DFT results

Task: estimate the r2SCAN result for a Sb dopant on a Sn site (Sb_{Sn}) in strontium stannate (R3̄c) (substituted fraction x = 1/8) (remark: doubtful).
Answer: substitution energy E_sub 1.7 eV

Q: What does r²SCAN+D3(BJ)-ATM give for Bi substituting for Nb in Nb3Au (Pm-3n) (1 in 24)?
A: The substitution energy E_sub is 1.0 eV.

Q: What does r2SCAN give for a vanadium dopant on a Ti site in barium zirconium titanium oxide (Ba₂ZrTiO₆) (Fm3̄m) (substituted fraction x = 1/4) (remark: doubtful: the run may have ended in a false, metastable or unconverged electronic or spin state)?
A: The substitution energy E_sub is 2.6 eV.

Task: estimate the PBEsol result for Zn substituting for Li (next to 4 Li and 4 Ni) in Li2NiIn (F-43m) (1 in 16).
Answer: substitution energy E_sub -0.4 eV